DFT results

formula; symmetry; theory; result
EuVO2S; P4/mmm; PBEsol; magnetic moment per atom 1.4 Bohr magnetons per atom
Cd3HgSTe3; Pm; PET-OMAD-S (machine-learned potential); "isotropic shear modulus μ (Hill approximation) 13.12 GPa; isotropic Young's modulus in the Voigt–Reuss–Hill (VRH) scheme 35.75 GPa; Poisson's ratio (Voigt–Reuss–Hill average) 0.363; polycrystalline longitudinal sound velocity 3.129 km s⁻¹; vt (polycrystal) 1.452 km s⁻¹; elastic Debye temperature θD 153.7 K"